Computed values

Ge-substituted BP (F-43m, 1.56% Ge occupancy on the B site, 6.7×10²⁰ cm⁻³), regular array of uncharged dopant atoms, r2SCAN-optimized cell of the undoped host, site point group -43m by r2SCAN meta-GGA (remark: not checked against measurements) => average first-shell distance around germanium 2.205 Å, deviation of the germanium position from the ideal site 0.00 Å, average nearest-neighbor distance of the replaced atom in the undoped crystal 1.964 Å